Calculated properties

## trigonal TaPt2S3Se3 in P3m1
DFT-LDA results
density of states within about 0.2 eV of the Fermi level: 0.267 states/eV per atom

## trigonal BaIrPtO6 in P312
OFR2 results
density of states within about 0.2 eV of the Fermi level: 0.388 states/eV per atom
spin polarisation near the Fermi level: -3.44 %
largest spin moment on one atom: 1.138 μB

## hexagonal ZrNiGa in P-62m, in the TiNiGa lattice
SCAN results
density of states within about 0.2 eV of the Fermi level: 0.449 states/eV per atom

## tetragonal Ba2Zn7Sn in P-4m2, in the Ba2Zn7Al lattice
vdW-DF3-opt2 results
density of states within about 0.2 eV of the Fermi level: 0.676 states/eV per atom

## cubic Ag4PbBi in F-43m
TM results
density of states within about 0.2 eV of the Fermi level: 0.377 states/eV per atom

## rhombohedral CaPdInGe in R3m
GGA-PBEsol results
density of states within about 0.2 eV of the Fermi level: 0.432 states/eV per atom
mean Fermi velocity: 6.297 10⁵ m/s

## TaCo in P4/nmm, on the lattice of TaRh
PBEsol+SOC results
density of states within about 0.2 eV of the Fermi level: 1.464 states/eV per atom
largest spin moment on one atom: 1.037 μB
largest orbital moment on one atom, in size: 0.107 μB

## hexagonal La6InGe2 in P-62m, in the La6InSn2 lattice
r²SCAN+SOC results
density of states within about 0.2 eV of the Fermi level: 1.064 states/eV per atom

## tetragonal Nb3Al4 in I4/mmm
GGA-PBEsol results
density of states within about 0.2 eV of the Fermi level: 0.795 states/eV per atom

## α-PuSi2
DFT-LDA results
remark: not the ground state
density of states within about 0.2 eV of the Fermi level: 2.441 states/eV per atom
spin polarisation near the Fermi level: 76.55 %
largest spin moment on one atom: 4.716 μB

## CsCl-type TiRu, [111] axis strained uniaxially by -1.5%
DFT-LDA results
density of states within about 0.2 eV of the Fermi level: 0.261 states/eV per atom
mean Fermi velocity: 7.162 10⁵ m/s
energy relative to the unstrained cell: 2.610 meV/atom
uniaxial stress, positive in tension: -4.191 GPa

## monoclinic Sc2TiC2 in C2/m, in the Sc2MnC2 lattice
GGA-PBEsol results
density of states within about 0.2 eV of the Fermi level: 0.691 states/eV per atom

## rhombohedral Sr2CuGa in R3m
TPSS results
density of states within about 0.2 eV of the Fermi level: 0.846 states/eV per atom
mean Fermi velocity: 3.037 10⁵ m/s

## In2Ag2Sn3 in I4/mmm
r²SCAN results
density of states within about 0.2 eV of the Fermi level: 0.394 states/eV per atom

## triclinic Zr8OsRu in P-1
r²SCAN+SOC results
density of states within about 0.2 eV of the Fermi level: 1.040 states/eV per atom

## tetragonal Pd4Ge in P4/nbm, in the Au4Ge lattice
HSE results
remark: doubtful
density of states within about 0.2 eV of the Fermi level: 0.295 states/eV per atom